{"compound": "Ge₃SiO₈", "space_group": "Immm, orthorhombic", "method": "r2SCAN", "E_form [eV per atom]": -2.07}
{"compound": "InZn₂AgSe₄", "space_group": "I4̄, tetragonal", "system": "(102) facet", "method": "r2SCAN+rVV10", "specific surface energy [J/m²]": 0.51}
{"compound": "LiHf2Co2CuSn2", "space_group": "R3m", "system": "temperature: 300, bands: hse06, carriers: holes, doping: 19", "method": "AMSET without the carriers' screening of phonons (r2SCAN's bands fitted to HSE06's, with spin-orbit coupling)", "hole mobility at 300 K (AMSET) [cm²/Vs]": 100, "second-best-axis μ_p at 300 K computed with AMSET [cm²/Vs]": 104, "relative contribution of polar optical phonons to hole scattering in the pure crystal at 300 K [%]": 94, "hole POP scattering rate at 300 K (undoped crystal) [per ps]": 25.0, "AMSET-calculated mobility at 300 K for a hole concentration of 10¹⁹ cm⁻³ [cm²/Vs]": 81, "AMSET electrical conductivity at 300 K for a hole concentration of 10¹⁹ cm⁻³ [S/cm]": 129}
{"compound": "MoNb₂Se", "space_group": "P4/nmm, tetragonal", "system": "spin-orbit: if heavy", "method": "isotropic Eliashberg theory in r2SCAN", "isotropic Eliashberg T_c [K]": 8.1}